Simulation summary

Task: estimate the PET-MAD-S 1.6 (machine-learned potential) result for Cs$_{4}$TlF$_{5}$ (space group I4) (remark: without LO-TO splitting).
Answer: maximum zone-center phonon frequency (no LO-TO splitting) 238 1/cm

Q: What does evGW0@r²SCAN give for ordered Ba$_{0.5}$Sr$_{0.5}$SnS$_{2}$ (space group P2/m)?
A: The computed E$_{g}$ (direct) is 1.874 eV.

Task: estimate the HSEsol result for BaLa$_{3}$Al$_{8}$ (space group P3m1).
Answer: computed energy gap 0.0 eV

Task: estimate the r2SCAN result for ordered In$_{0.5}$Ga$_{0.25}$Al$_{0.25}$P (space group Cm) (biaxial ε$_{∥}$ = -2.4%, (100) plane).
Answer: strain energy per atom 14.27 meV atom⁻¹ and ⟨σ$_{∥}$⟩ (tension positive) -4.278 GPa

Task: estimate the MACE-MPA-0 (machine-learned potential) result for ordered ZrAl$_{0.5}$In$_{0.5}$ (space group I4/mmm).
Answer: formation enthalpy -0.4 eV per atom

Task: estimate the PET-OMAD-S (machine-learned potential) result for 3R-silver indium oxide.
Answer: bulk modulus K 120 GPa

Task: estimate the rVV10 result for CO2 (space group P42/mnm) (at 6 GPa).
Answer: lowest ω$_{opt}$(Γ) (< 0 if imaginary) 157.4 1/cm

Q: What does PBEsol give for CsSiH$_{3}$ (space group P2$_{1}$/m) (remark: without LO-TO splitting)?
A: The maximum zone-center phonon frequency (no LO-TO splitting) is 1877 1/cm.

Q: What does PBEsol+SOC give for MnSiO3 (space group R-3)?
A: The maximum local spin moment is 4.354 μ_B and the largest single-atom μ$_{orb}$ (magnitude) is 0.001 μ_B.

Task: estimate the r2SCAN result for ScRh$_{2}$Si$_{2}$ (space group I4/mmm).
Answer: density of states within about 0.2 eV of the Fermi energy 0.400 states/eV per atom, Drude plasma energy ħω_p averaged over directions 4.382 eV, ħω_p,ab 3.766 eV, ħω_p,c 5.408 eV, direction-averaged ρλ 14.94 10⁻¹⁶ Ω m² and bulk resistivity × MFP, basal plane 18.79 10⁻¹⁶ Ω m²

Q: What does N12 give for In$_{2}$TaAsO$_{8}$ (space group Cmmm)?
A: The hole effective mass (harmonic mean over directions) is 2.067 m₀.

Q: What does PBEsol give for HfRhPtMg (space group I$\bar{4}$m2)?
A: The ρ(300 K) is 9 μΩ·cm.

Q: What does PBEsol give for ScHfZnCd (space group P4mm)?
A: The θ$_{D}$ from the mean sound velocity is 239.6 K.

Task: estimate the LDA result for V3Mn6AlGa2 (space group Immm) (remark: doubtful).
Answer: total magnetic moment per atom 0.5 Bohr magnetons per atom

Task: estimate the PBEsol result for TiCoSi (space group P4/nmm).
Answer: lowest ω$_{opt}$(Γ) (< 0 if imaginary) 170.1 1/cm

Q: What does PBEsol give for ordered Ga$_{0.5}$Al$_{0.5}$As$_{0.5}$Sb$_{0.5}$ (space group Pmm2)?
A: The atomic volume is 26 Å³ per atom.